1. a-In-Ga-O (cation ratio In:Ga = 3:1), Ga atom (bonded to 5 O; 2.43 Å from the defect) at an O vacancy (charge 0; the missing O was bonded to 3 In and 1 Ga; nearest metals In at 1.7 Å, In at 2.0 Å, Ga at 2.4 Å, In at 2.7 Å and In at 3.6 Å): HSE06 on r2SCAN geometries (remark: such values missed their lab check; a learned potential made the glass) quadrupole coupling C_Q of ⁷¹Ga 39.7 MHz
2. a-In–Ga–Zn–O with cation ratio In:Ga:Zn = 2:1:3, Ga atom (neighbours O at 1.83, 1.93 and 1.93 Å; H at 1.59 Å; nearest metal Zn at 2.80 Å; 1.59 Å from the defect) at an O vacancy holding one H (charge -1; as H on metal; the missing O was bonded to 2 In and 1 Ga; nearest metals Ga at 2.0 Å, In at 2.4 Å, In at 2.4 Å, Zn at 3.1 Å and Ga at 3.1 Å): HSE06 on r2SCAN geometries (remark: such values missed their lab check; a learned potential made the glass; it may ionize in a larger cell; metals trap two of the electrons, and in HSE06 such forms are almost never as stable as charge +1; includes a lasting rearrangement of the glass) quadrupole coupling C_Q of ⁷¹Ga 26.3 MHz, field-gradient asymmetry η 0.54
3. a-In–Ga–Zn–O with cation ratio In:Ga:Zn = 2:3:1, Ga atom (bonded to 4 O; 3.89 Å from the defect) at an O vacancy (charge +2; the missing O was bonded to 2 In, 1 Ga and 1 Zn; nearest metals In at 2.3 Å, Zn at 2.3 Å, In at 2.9 Å, Ga at 2.9 Å and Ga at 3.4 Å): LAK on r2SCAN geometries (remark: such values missed their lab check; a learned potential made the glass) quadrupole coupling C_Q of ⁷¹Ga -16.6 MHz
4. amorphous Ga2O3, Ga atom (bonded to 5 O; 3.56 Å from the defect) at interstitial H (charge +1; as a hydroxyl; nearest metals Ga at 2.3 Å, Ga at 2.6 Å, Ga at 2.7 Å, Ga at 2.7 Å and Ga at 2.9 Å): LAK on r2SCAN geometries (remark: such values missed their lab check; a learned potential made the glass) quadrupole coupling C_Q of ⁷¹Ga 12.5 MHz
5. amorphous In-Ga oxide (In:Ga = 1:1), Ga atom (bonded to 4 O; 3.61 Å from the defect) at an O vacancy (charge 0; the missing O was bonded to 3 In and 1 Ga; nearest metals Ga at 1.6 Å, In at 2.1 Å, In at 2.6 Å, In at 2.6 Å and Ga at 3.6 Å): r2SCAN meta-GGA (remark: such values missed their lab check; a learned potential made the glass) quadrupole coupling C_Q of ⁷¹Ga 15.2 MHz, field-gradient asymmetry η 0.40
6. a-Ga-Zn-O (cation ratio Ga:Zn = 1:5), Ga atom (bonded to 4 O; 2.43 Å from the defect) at interstitial H (charge -1; as a hydroxyl; nearest metals Ga at 2.4 Å, Zn at 2.6 Å, Zn at 2.7 Å, Zn at 2.8 Å and Zn at 2.8 Å): r2SCAN meta-GGA (remark: such values missed their lab check; a learned potential made the glass; metals trap two of the electrons, and in HSE06 such forms are almost never as stable as charge +1; includes a lasting rearrangement of the glass) quadrupole coupling C_Q of ⁷¹Ga -21.7 MHz, field-gradient asymmetry η 0.12
7. a-Ga-Zn-O (cation ratio Ga:Zn = 1:2), Ga atom (bonded to 4 O; 3.93 Å from the defect) at an O vacancy holding two H (charge 0; as two H on metals; the missing O was bonded to 4 Zn; nearest metals Zn at 1.6 Å, Zn at 1.8 Å, Zn at 2.3 Å, Zn at 2.6 Å and Zn at 3.4 Å): r2SCAN meta-GGA (remark: such values missed their lab check; a learned potential made the glass) quadrupole coupling C_Q of ⁷¹Ga 11.9 MHz, field-gradient asymmetry η 0.83
8. a-In–Ga–Zn–O with cation ratio In:Ga:Zn = 1:4:1, Ga atom (bonded to 4 O; 2.42 Å from the defect) at interstitial H (charge +1; as a hydroxyl; nearest metals Ga at 2.4 Å, Ga at 2.4 Å, Ga at 2.8 Å, Zn at 3.0 Å and Ga at 3.1 Å): LAK on r2SCAN geometries (remark: such values missed their lab check; a learned potential made the glass; the sign means little, as η is near 1) quadrupole coupling C_Q of ⁷¹Ga 16.7 MHz